Computed values

| compound | space group | theory | onset of direct absorption at 1 per μm [eV] | calculated onset above band gap [eV] | onset of direct absorption at 10 per μm [eV] | direct absorption at 589 nm [per μm] | efficiency of an ideal solar cell 0.5 μm thick by direct absorption [%] |
|---|---|---|---|---|---|---|---|
| KSrLaCl6 | P-31c | r2SCAN+rVV10 shifted to the HSE06 gap | 6.69 | 0.13 | 7.06 | 0.00 | 0.0 |